DFT results

At the DD-PBE0 on HSE06 geometries level, a carbon–carbon defect pair (C_O–C_O) in hafnium oxide (HfO2) in Pca21 (charge -1, spin 1/2, on the O site with 4 Hf at a mean 2.18 Å and the O site with 4 Hf at a mean 2.18 Å, about C1 symmetry, nucleus: Hf with 5 O at 2.07 to 2.22 Å and 2 C at 2.14 to 2.18 Å, 2.18 Å from the atom with the most spin) (remark: hardly checked against measurements for such a metal; the electron may be partly the host's own; the orbital term is left out, and may be large; the isotropic part lacks core polarization) shows an isotropic hyperfine coupling constant of ¹⁷⁷Hf of -10.4 MHz and a dipolar ¹⁷⁷Hf hyperfine coupling constant T (A∥ = a_iso + 2T) of 0.37 MHz. At the HSE level, Sr on Hf's site next to W on Hf's site in HfZrO4 in Pc (polar orthorhombic phase, Hf and Zr in alternate (001) planes, charge -2, spin 1, about C1 symmetry, nucleus: Hf with 7 O at 2.04 to 2.24 Å, 3.47 Å from the atom with the most spin) (remark: hardly checked against measurements for such a metal; the isotropic part lacks core polarization) shows an isotropic hyperfine coupling constant of ¹⁷⁷Hf of 7.08 MHz and a dipolar ¹⁷⁷Hf hyperfine coupling constant T (A∥ = a_iso + 2T) of 0.30 MHz.